First-principles data

- γ-N3Nb4, F atom occupying a N lattice site (site 1 of 2), 1 in 15: PBEsol+DMFT max. long-lived d moment (PM state) 0.085 Bohr magnetons, maximum short-time (τ = 0) d-shell moment 1.629 Bohr magnetons
- Ga3As2Sb (Cmc21), (110) surface, 4.0 Å film: HISS+SOC computed electronic band gap 2.52 eV
- AgAl4Cu2Ir (P3m1), neutral Al-on-Cu antisite defect (13-fold site), 32-atom cell: r2SCAN+SOC near-Fermi-level density of states (DOS, window half-width ≈ 0.4 eV) 0.224 states/eV per atom
- Cd3MgSSe3 (Pm), In atom occupying a Cd lattice site (site 1 of 3), 8.33% In: HSE06 hybrid DFT computed maximum bandgap in the neighbourhood of the Fermi energy 1.920 eV, computed gap between the highest occupied and lowest unoccupied levels 0.000 eV
- CaIrO3-type sodium zinc fluoride, neutral vacant F site (site 2 of 2), 30-atom cell: AM05+U net spin magnetization integrated over the cell 1 Bohr magnetons, largest local spin magnetic moment μ_spin 0.143 Bohr magnetons
- AsBiCs2Sr2 (P4mm), Te atom occupying a Bi lattice site, 1 in 4: HSE06 hybrid DFT substitutional energy -0.71 eV
- Cd2S2TeZn (Imm2), (010)-oriented surface, 6.3 Å film: HSE06 hybrid DFT mean nearest-neighbour distance 2.484 angstrom, extent of the slab's atomic coordinates along the surface normal 4.790 angstrom, minimum atomic pair distance r_min 2.343 angstrom
- MgSc2Ni (P4/mmm), Ag substituting for Mg, 1 in 8: DFT (PBEsol) near-Fermi-level density of states (DOS, window half-width ≈ 0.4 eV) 0.819 states/eV per atom
- Ir3O8Ru (Immm), neutral vacant O site (site 1 of 3), 24-atom cell: DFT (PBEsol) near-Fermi-level density of states (DOS, window half-width ≈ 0.4 eV) 0.488 states/eV per atom
- CuIn7La2 (P4mm), Pd atom occupying a Cu lattice site, 1 in 4: DFT (PBEsol) near-Fermi-level density of states (DOS, window half-width ≈ 0.4 eV) 0.417 states/eV per atom
- Mo5Ta2Ti (I4/mmm), neutral Ti-on-Mo antisite defect (next to 8 Mo), 32-atom cell: HSE06 hybrid DFT near-Fermi-level density of states (DOS, window half-width ≈ 0.4 eV) 0.783 states/eV per atom
- Cs2I6Th (Fm-3m): HSE06 hybrid DFT E_f -1.68 eV per atom
- In4SSe3 (P6_3mc), As atom occupying a S lattice site, 1 in 6: MS0 (remark: doubtful: it includes the strain energy of another functional's geometry) substitutional energy 1.69 eV
- Sc6IrTe2 (P31m), Se substituting for Te, 1 in 12: r2SCAN meta-GGA substitutional energy -0.69 eV
- CaAl2O4 (P21/m), Be substituting for Al (site 2 of 2), 1 in 8: PBEsol+SOC (remark: doubtful) net spin magnetization integrated over the cell 0.371 Bohr magnetons, largest local spin magnetic moment μ_spin 0.117 Bohr magnetons, maximum absolute m_orb over all atomic sites 0.002 Bohr magnetons
- Al5GaPd3Ru3 (Cmm2): PET-OMAD-S (machine-learned potential) E_f -0.80 eV per atom
- NaIO3 (Pnma): r2SCAN0 computed maximum bandgap in the neighbourhood of the Fermi energy 6.255 eV, computed gap between the highest occupied and lowest unoccupied levels 6.255 eV
- Ti3MoCu2 (P4/mmm), (110) surface, 6.7 Å film: HSE06 hybrid DFT (remark: doubtful: it includes the strain energy of another functional's geometry) surface energy σ 2.12 J/m²
- Mg5PtRh4 (P4/mmm), (110)-oriented surface, 4.4 Å film: DFT (PBEsol) electron work function 3.73 eV
- As3InPd4Sr2 (C222), Ca atom occupying a Sr lattice site, 1 in 6: r2SCAN meta-GGA substitutional energy 0.20 eV
- TaW6 (I4/mmm): DFT (PBEsol) lattice parameter a 3.167 angstrom, lattice constant c 22.22 angstrom
- In2SSe2 (C2/m): HSE06+D3(BJ) (remark: doubtful: it includes the strain energy of another functional's geometry) E_f -0.63 eV per atom
- ISi2Te2 (P-1), two-dimensional structure, 1 layer: HSE06+D3 EA 3.20 eV
- In2Ni9Sb (P4/mmm), neutral In-on-Ni antisite defect (site 4 of 4), 48-atom cell, from the pure elements: DFT (PBEsol) E_form 0.79 eV